First-principles data

rev-vdW-DF2//r2SCAN+rVV10 predicts that the reaction [C6H5O]* + Ru(EtCp)2 → EtCp* + [C6H5O]Ru(EtCp) (Ru(EtCp)2 = bis(ethylcyclopentadienyl)ruthenium) at a full inhibitor layer of phenol (bound by phenol + OH* → C6H5O* + H2O; 4.1 per nm²) on a-SiO2 with an OH site density of 4.1 sites/nm² (1.45 nm² cell) (remark: not checked against measurements; from a constrained structure, not a true saddle; one patch of a glass that a learned potential made; the slab has a lower form) has a saddle-point energy relative to the isolated reactants of 4.93 eV and a transition-state energy relative to the adsorbed state of 5.73 eV.
transition-state theory on rev-vdW-DF2//r2SCAN+rVV10 gives the reaction C2H5S2* + H* → ethanedithiol at a full inhibitor layer of 1,2-ethanedithiol (bound by ethanedithiol + OH* → C2H5S2* + H2O; 3.3 per nm²) on a-HfO2 with an OH site density of 6.7 sites/nm² (1.19 nm² cell) (remark: r2SCAN+rVV10 missed its lab check on layers' densities and losses; one patch of a glass that a learned potential made; the loss may only thin the layer) a log10(r_net / s⁻¹) per site at 150 °C, competing reactions neglected of 0.7, a log10(r_net / s⁻¹) per site at 250 °C, competing reactions neglected of 4.0, a log10(r_net / s⁻¹) per site at 350 °C, competing reactions neglected of 6.3 and a log10(r_net / s⁻¹) per site at 450 °C, competing reactions neglected of 7.8.
transition-state theory on r2SCAN+rVV10 gives HfCl4 adsorbed on a full inhibitor layer of butanethiol (bound by BuSH → C4H9S* + ½ H2; 5.9 per nm²) on bare Cu(100) surface (1.01 nm² cell, gas at 10 Pa) (remark: not checked against measurements; with estimated vibrations) a log10 of the equilibrium fractional coverage by the intact molecule at 250 °C, ignoring reactions of -10.2.
transition-state theory on rev-vdW-DF2//r2SCAN+rVV10 gives the reaction Y(MeCp)3 → C18H20Y* + H* (by C-H scission; Y(MeCp)3 = tris(methylcyclopentadienyl)yttrium) on bare W(110) surface (1.13 nm² cell, gas at 10 Pa) (remark: this method missed its lab check on sticking probabilities; crowded by its periodic images; the adsorbed molecule has a nearly broken bond) an Arrhenius activation energy Ea with the adsorbed state as initial state, T = 250 °C of 0.05 eV and a log10 of the rate constant from the adsorbed state in s⁻¹ at 250 °C of 12.8.
transition-state theory on rev-vdW-DF2//r2SCAN+rVV10 gives tricarbonyl(trimethylenemethane)ruthenium adsorbed on a full inhibitor layer of CF3C2H4SH (bound by CF3C2H4SH → C3H4SF3* + ½ H2; 5.6 per nm²), less one molecule per cell, on clean TiN(100) (1.78 nm² cell, gas at 10 Pa) (remark: not checked against measurements; its electronic state is in doubt; with estimated vibrations) a log10 of the equilibrium fractional coverage by the intact molecule at 250 °C, ignoring reactions of -9.9.
transition-state theory on rev-vdW-DF2//r2SCAN+rVV10 predicts that the reaction [C4H10O3Si]H* + HfCp(NMe2)3 → [C4H10O3Si]Hf(C5H5)(NMe2)2* + HNMe2 (HfCp(NMe2)3 = (cyclopentadienyl)tris(dimethylamido)hafnium) at a full inhibitor layer of butyltrihydroxysilane (bound by Si(nBu)(OH)3 → SiC4H11O3* + ½ H2; 5.1 per nm²), less one molecule per cell, on bare Ru(0001) surface (1.57 nm² cell, gas at 10 Pa) (remark: not checked against measurements; a product has no bond to the surface, and might desorb; an unconfirmed saddle; the reference layer relaxed to a lower form; the separated products may be too high; with estimated vibrations) has a log10(r_net / s⁻¹) per site at 150 °C, competing reactions neglected of -16.5, a log10(r_net / s⁻¹) per site at 250 °C, competing reactions neglected of -14.7 and a log10(r_net / s⁻¹) per site at 350 °C, competing reactions neglected of -13.4.